With r²SCAN + SOC, we obtain for FeRh2Sb2Sc (Pmn21) a MAE density of 0.37 MJ/m³, a MCA energy of 0.27 meV per magnetic atom, a magnetic anisotropy field H_K of 3.1 T, a dimensionless magnetic hardness (κ) of 2.24, a theoretical (BH)_max of 19 kJ/m³ and a spin magnetization μ₀M of 0.31 T.

With DFT (r2SCAN), we obtain for Cu6Th (Pnma) an average Bader charge of Th of 1.73 e and an average Bader charge of Cu of -0.29 e.

With DFT (r2SCAN), we obtain for Al12Pd6Sr (R-3m) an ω_p of 2.09 eV, an rms electron group velocity at E_F of 3.95 ×10⁵ m/s, a ρ_0 × λ of 49.6 ×10⁻¹⁶ Ω m², a smallest intraband plasma frequency of 1.96 eV, a largest principal value of ω_p of 2.32 eV and an electrical resistivity times electron mean free path (ρ·λ) for transport along the best axis of 38.8 ×10⁻¹⁶ Ω m².

With hybrid DFT (HSE06), we obtain for PbRbSc (P4/nmm) a calculated VBM–CBM gap of 1.14 eV.